Within HSE06 on r²SCAN geometries, an H atom (of a hydroxyl; nearest O at 0.981 and 1.98 Å; its O has Ga at 1.95 Å (which has 4 O), Ga at 2.07 Å (5 O), In at 2.53 Å (6 O)) at interstitial H (charge -1; as a hydroxyl; nearest metals Ga at 2.5 Å, Ga at 2.5 Å, Zn at 2.6 Å, Zn at 3.0 Å and In at 3.3 Å) in InGaZnO4 in the amorphous phase (remark: such values missed their lab check, which had only other elements; a learned potential made the glass; it may ionize in a larger cell; metals trap two of the electrons, and in HSE06 such forms are almost never as stable as charge +1; includes a lasting rearrangement of the glass) is found to have a NQCC C_Q for ²H of 0.251 MHz and an asymmetry parameter of the nuclear quadrupole interaction of 0.09.